According to PET-OMAD-S (machine-learned potential), orthorhombic yttrium copper hafnium sulfide (YCuHfS4) in Imma, #74 has a shear modulus (Hill average) of 30.58 GPa, a Young's modulus (Hill average) of 81.13 GPa, a Poisson's ratio (Hill average) of 0.326, a longitudinal speed of sound in a polycrystal of 4.748 km/s, a transverse speed of sound in a polycrystal of 2.410 km/s and an elastic Debye temperature of 292.9 K.
According to PET-OMAD-S (machine-learned potential), Y3NiAl4 in Im-3m has a shear modulus (Hill average) of 30.08 GPa, a Young's modulus (Hill average) of 78.82 GPa, a highest zone-centre vibration of the computed cell of 314.5 cm⁻¹ and a Poisson's ratio (Hill average) of 0.310.
At the MACE-MPA-0 (machine-learned potential) level, orthorhombic CaMgAgAuZn in C2221, #20 shows a shear modulus (Hill average) of 10.04 GPa, a Young's modulus (Hill average) of 28.22 GPa, a highest zone-centre vibration of the computed cell of 219.5 cm⁻¹, an energy of mixing from CaMgAu2Zn and CaMgAg2Zn in the I-4m2 structure of -4.552 meV/atom, a Poisson's ratio (Hill average) of 0.405 and a longitudinal speed of sound in a polycrystal of 3.077 km/s.
According to PET-OMat-S (machine-learned potential), rhombohedral magnesium yttrium nitride (Mg2YN) in R-3m, #166 has a shear modulus (Hill average) of 27.61 GPa, a Young's modulus (Hill average) of 70.43 GPa, an elastic constant C11 of 128.9 GPa, an elastic constant C12 of 37.38 GPa, an elastic constant C13 of 16.51 GPa and an elastic constant C33 of 86.83 GPa.